Computed values

We ran r²SCAN on wurtzite CdS (P63mc) with Ga on 2.78% of the Cd sites (5.5×10²⁰ cm⁻³) (periodic array of neutral dopants, at the undoped r2SCAN+rVV10 lattice, no spin-orbit coupling) (remark: the same calculation in HSE06 missed its lab check) and found that its height of the Fermi level above the valence band top is 2.519 eV, its blue shift of the absorption edge is 1.001 eV, its electron optical mass is 0.380 m0 and its unscreened plasma frequency is 1.42 eV. When cubic BN (F-43m) with Ge at 3.12% of the B positions and a dopant density of 2.7 × 10²¹ /cm³ (periodically doped with neutral impurities, r2SCAN cell parameters from before doping, excluding SOC) is calculated with TASK on r²SCAN geometries (remark: the same calculation in HSE06 missed its lab check), the height of the Fermi level above the valence band top is 6.030 eV, the electron optical mass is 0.426 m0 and the unscreened plasma frequency is 2.93 eV. We ran r²SCAN on anatase TiO2 (I41/amd) with H at 0.781% of the O positions and a dopant density of 4.6 × 10²⁰ /cm³ (periodically doped with neutral impurities, r2SCAN cell parameters from before doping, excluding SOC) (remark: the same calculation in HSE06 missed its lab check) and found that its height of the Fermi level above the valence band top is 2.797 eV, its electron optical mass is 0.814 m0 and its unscreened plasma frequency is 0.880 eV. When bulk InN (P63mc) in which carbon occupies 6.25% of the indium positions (impurity density 2.0×10²¹ cm⁻³) (neutral dopant superlattice, lattice fixed at the undoped r2SCAN value, C_s site, without SOC) is calculated with TASK on r²SCAN geometries (remark: the same calculation in HSE06 missed its lab check; the host is distorted throughout the cell; the Fermi level is uncertain), the height of the Fermi level above the valence band top is 2.190 eV and the blue shift of the absorption edge is 1.879 eV. When ZnSe:Cl (F-43m, N_Cl = 6.9×10²⁰ cm⁻³, 3.12% of Se sites) (periodically doped with neutral impurities, r2SCAN cell parameters from before doping, excluding SOC) is calculated with HSE06 on r²SCAN geometries (remark: this method missed its lab check; the sampled k-points may miss some valleys), the height of the Fermi level above the valence band top is 3.475 eV, the blue shift of the absorption edge is 1.225 eV, the electron optical mass is 0.375 m0 and the unscreened plasma frequency is 1.59 eV. When GaSb:Te (F-43m, N_Te = 5.5×10²⁰ cm⁻³, 3.12% of Sb sites) (neutral dopants in a periodic supercell, lattice constants fixed at the undoped r2SCAN+rVV10 values, without SOC) is calculated with LAK on r²SCAN geometries (remark: the same calculation in HSE06 missed its lab check; the sampled k-points may miss some valleys), the height of the Fermi level above the valence band top is 1.205 eV, the blue shift of the absorption edge is 0.480 eV, the electron optical mass is 0.183 m0 and the unscreened plasma frequency is 2.04 eV. When ZnTe (F-43m) with 6.25% of the Zn atoms replaced by Al (1.1×10²¹ cm⁻³) (neutral dopants in a periodic supercell, lattice constants fixed at the undoped r2SCAN+rVV10 values, without SOC) is calculated with HSE06 on r²SCAN geometries (remark: this method missed its lab check; the sampled k-points may miss some valleys), the height of the Fermi level above the valence band top is 2.921 eV, the blue shift of the absorption edge is 0.722 eV, the electron optical mass is 0.278 m0 and the unscreened plasma frequency is 2.35 eV. We ran LAK on r²SCAN geometries on molybdenum-doped In2O3 (Ia-3) containing 9.5×10²⁰ cm⁻³ of substitutional Mo_In (3.12% of that sublattice) (neutral impurity under periodic boundary conditions, site surrounded by 6 O, site-symmetry group -3, cell held at the undoped r2SCAN lattice, without spin-orbit coupling) (remark: the same calculation in HSE06 missed its lab check; another form is close in energy, and other methods may prefer it; dopant states pin the Fermi level, so the carrier count is an estimate) and found that its height of the Fermi level above the valence band top is 2.357 eV and its blue shift of the absorption edge is 0.436 eV.